With r²SCAN, we obtain for tetragonal WMnNi2 intermetallic [#139] a nearest-neighbour Ni–Ni distance of 2.55 Å and a nearest-neighbour bond length d(W–Mn) of 2.55 Å. Calculations on orthorhombic C13H12ClCuN9S [#36] with r²SCAN+rVV10 yield a nearest-neighbour bond length d(N–H) of 1.02 Å, a nearest-neighbour bond length d(C–H) of 1.07 Å, a nearest-neighbour bond length d(C–N) of 1.18 Å, a nearest-neighbour bond length d(C–S) of 1.63 Å, a nearest-neighbour bond length d(Cu–N) of 2.02 Å and a nearest-neighbour bond length d(H–Cl) of 2.10 Å. With r²SCAN+rVV10, we obtain for tetragonal SrYbCd2Bi4 intermetallic [#107] a nearest-neighbour bond length d(Cd–Bi) of 3.04 Å, a nearest-neighbour Bi–Bi distance of 3.24 Å, a nearest-neighbour bond length d(Yb–Bi) of 3.34 Å and a nearest-neighbour bond length d(Sr–Bi) of 3.44 Å. With r²SCAN, we obtain for orthorhombic Sc6Fe2Ga intermetallic [#71] a nearest-neighbour Fe–Fe distance of 2.17 Å, a nearest-neighbour bond length d(Sc–Fe) of 2.62 Å and a nearest-neighbour bond length d(Sc–Ga) of 2.85 Å.